formula & space group & case & theory & theoretical bandgap energy [eV] \\
\hline
ordered Ba$_{0.5}$Ca$_{0.5}$(100) surface & P4/nmm & thickness t = 9.3 Å & LDA & 0.0 \\